First-principles data

Formula  Case  Method  Combined contribution of all carbon atoms to the net spin magnetisation [electrons]  Combined contribution of all phosphorus atoms to the net spin magnetisation [electrons]  Combined contribution of all silicon atoms to the net spin magnetisation [electrons]  Combined contribution of all vanadium atoms to the net spin magnetisation [electrons]
4H-carborundum  pair made of P incorporated on the C sublattice and vanadium incorporated on the Si sublattice, 4H, charge 0, spin 1, on quasi-cubic C and Si sites, C3v symmetry  PBEsol on HSE06 geometries  0.19  0.04  0.24  1.52